Calculated properties

Task: estimate the r2SCAN result for full-Heusler Ir<sub>2</sub>MnAl.
Answer: stiffness matrix element C<sub>11</sub> 330 GPa, stiffness matrix element C<sub>12</sub> 190 GPa and stiffness matrix element C<sub>44</sub> 151 GPa

Q: What does r2SCAN give for B6 V1 Zr2 in #191?
A: The stiffness matrix element C<sub>11</sub> is 585 GPa, the stiffness matrix element C<sub>12</sub> is 63.3 GPa, the stiffness matrix element C<sub>13</sub> is 119 GPa, the stiffness matrix element C<sub>33</sub> is 428 GPa and the stiffness matrix element C<sub>44</sub> is 230 GPa.

Task: estimate the r2SCAN result for InCr2S4 in Fd-3m.
Answer: stiffness matrix element C<sub>11</sub> 96.9 GPa, stiffness matrix element C<sub>12</sub> 75.9 GPa and stiffness matrix element C<sub>44</sub> 38.2 GPa

Task: estimate the r2SCAN result for B2 Mg1 Rh2 in #139.
Answer: stiffness matrix element C<sub>11</sub> 318 GPa, stiffness matrix element C<sub>12</sub> 197 GPa, stiffness matrix element C<sub>13</sub> 143 GPa, stiffness matrix element C<sub>33</sub> 267 GPa, stiffness matrix element C<sub>44</sub> 84.9 GPa and stiffness matrix element C<sub>66</sub> 189 GPa

Task: estimate the r2SCAN result for Ca2 O8 Se3 in #2.
Answer: stiffness matrix element C<sub>45</sub> 3.2 GPa, stiffness matrix element C<sub>46</sub> -6.2 GPa and stiffness matrix element C<sub>56</sub> -1.7 GPa

Q: What does r2SCAN give for Sc2MnC2 in C2/m?
A: The stiffness matrix element C<sub>46</sub> is -4.8 GPa.

Task: estimate the r2SCAN result for Ca2 Ir1 Ru1 Sn4 in #38.
Answer: stiffness matrix element C<sub>44</sub> 35.3 GPa, stiffness matrix element C<sub>55</sub> 43.9 GPa and stiffness matrix element C<sub>66</sub> 73.8 GPa

Task: estimate the r2SCAN+rVV10 result for Mn2SnSe4 in Pnma.
Answer: stiffness matrix element C<sub>44</sub> 18.4 GPa, stiffness matrix element C<sub>55</sub> 18.1 GPa and stiffness matrix element C<sub>66</sub> 21.5 GPa